r2SCAN+rVV10 gives K3AcNp2Se6 (C2/m) a K 3p electron count per atom (filled states) of 6.0, a K 3p-band center vs. VBM (occupied states) of -14.32 eV, an Ac 6d electron count per atom (filled states) of 1.8, an Ac 5f electron count per atom (filled states) of 0.4, an Ac 5f-band center vs. VBM (occupied states) of -2.39 eV and a Np 6d electron count per atom (filled states) of 1.9.

DFT (r2SCAN) predicts that FrAsP2O8 (P-3) has an O 2p electron count per atom (filled states) of 5.0 and an O 2p-band center vs. VBM (occupied states) of -2.82 eV.

r2SCAN+rVV10 predicts that SrGaSb (Pnma) has a Ga 4s electron count per atom (filled states) of 1.3, a normalized first moment of the occupied Ga 4s projected density of states about EF of -6.55 eV, a Ga 4p electron count per atom (filled states) of 2.1, a Sb 5s electron count per atom (filled states) of 1.6, a normalized first moment of the occupied Sb 5s projected density of states about EF of -9.29 eV and a Sb 5p electron count per atom (filled states) of 4.3.

r2SCAN+rVV10 gives Cs2Cd2Te2Se (C2/m) a Cs 5p electron count per atom (filled states) of 6.0, a Cs 5p-band center vs. VBM (occupied states) of -8.26 eV, a Cd 4d electron count per atom (filled states) of 10, a Cd 4d-band center vs. VBM (occupied states) of -8.26 eV, a Te 5s electron count per atom (filled states) of 1.9 and a Te 5s-band center vs. VBM (occupied states) of -10.42 eV.

DFT (r2SCAN) gives LaIn3 (P6_3/mmc) an In 5p electron count per atom (filled states) of 1.8 and a normalized first moment of the occupied In 5p projected density of states about EF of -2.59 eV.

r2SCAN+U predicts that lithium chromate(V) (Pc) has a Cr 3d electron count per atom (filled states) of 3.9, a Cr 3d-band center vs. VBM (occupied states) of -5.00 eV, an O 2p electron count per atom (filled states) of 5.0 and an O 2p-band center vs. VBM (occupied states) of -3.97 eV.

DFT (r2SCAN) predicts that KBaYB6O12 (R3) has a B 2p electron count per atom (filled states) of 1.1, a B 2p-band center vs. VBM (occupied states) of -4.59 eV, an O 2p electron count per atom (filled states) of 4.9 and an O 2p-band center vs. VBM (occupied states) of -2.56 eV.

DFT (r2SCAN) predicts that La2Pd4AlSn (P-3m1) has an Al 3p electron count per atom (filled states) of 2.0, a normalized first moment of the occupied Al 3p projected density of states about EF of -2.67 eV, a Sn 5s electron count per atom (filled states) of 1.3, a normalized first moment of the occupied Sn 5s projected density of states about EF of -7.96 eV, a Sn 5p electron count per atom (filled states) of 2.8 and a normalized first moment of the occupied Sn 5p projected density of states about EF of -2.88 eV.

DFT (r2SCAN) gives TiFeGe (I4/mmm) a Ti 3d electron count per atom (filled states) of 3.0, a normalized first moment of the occupied Ti 3d projected density of states about EF of -1.74 eV, a Fe 3d electron count per atom (filled states) of 6.7, a normalized first moment of the occupied Fe 3d projected density of states about EF of -2.76 eV, a Ge 4s electron count per atom (filled states) of 1.4 and a normalized first moment of the occupied Ge 4s projected density of states about EF of -9.35 eV.

DFT (r2SCAN) predicts that CeTeO5 (C2/c) has a Te 5p electron count per atom (filled states) of 1.2, a Te 5p-band center vs. VBM (occupied states) of -5.46 eV, an O 2p electron count per atom (filled states) of 4.8 and an O 2p-band center vs. VBM (occupied states) of -2.34 eV.

r2SCAN+rVV10 gives AlPSe4 (P-42c) an Al 3p electron count per atom (filled states) of 1.6, a P 3p electron count per atom (filled states) of 2.9, a Se 4p electron count per atom (filled states) of 4.4 and a Se 4p-band center vs. VBM (occupied states) of -2.42 eV.

DFT (r2SCAN) gives BaSn3Ge (Cm) a Ba 5p electron count per atom (filled states) of 6.0, a normalized first moment of the occupied Ba 5p projected density of states about EF of -14.50 eV, a Sn 5s electron count per atom (filled states) of 1.6, a normalized first moment of the occupied Sn 5s projected density of states about EF of -7.09 eV, a Sn 5p electron count per atom (filled states) of 2.7 and a normalized first moment of the occupied Sn 5p projected density of states about EF of -3.08 eV.

DFT (r2SCAN) predicts that YScTeSe (R3m) has an Y 4d electron count per atom (filled states) of 2.3, a Sc 3d electron count per atom (filled states) of 2.0, a normalized first moment of the occupied Sc 3d projected density of states about EF of -2.58 eV, a Te 5s electron count per atom (filled states) of 1.7, a normalized first moment of the occupied Te 5s projected density of states about EF of -12.56 eV and a Te 5p electron count per atom (filled states) of 4.6.

DFT (r2SCAN) predicts that Ag8In2Ga3 (P2/m) has an Ag 4d electron count per atom (filled states) of 9.8, a normalized first moment of the occupied Ag 4d projected density of states about EF of -5.14 eV, an In 5s electron count per atom (filled states) of 1.3, a normalized first moment of the occupied In 5s projected density of states about EF of -5.93 eV, an In 5p electron count per atom (filled states) of 2.4 and a normalized first moment of the occupied In 5p projected density of states about EF of -3.36 eV.

DFT (r2SCAN) gives Hf2VAl (P4/mmm) a Hf 5d electron count per atom (filled states) of 3.2, a normalized first moment of the occupied Hf 5d projected density of states about EF of -2.00 eV, a V 3d electron count per atom (filled states) of 3.8, a normalized first moment of the occupied V 3d projected density of states about EF of -1.54 eV, an Al 3p electron count per atom (filled states) of 2.4 and a normalized first moment of the occupied Al 3p projected density of states about EF of -2.81 eV.

DFT (r2SCAN) gives IrGa2Al (Cmcm) an Al 3p electron count per atom (filled states) of 1.7 and a normalized first moment of the occupied Al 3p projected density of states about EF of -4.54 eV.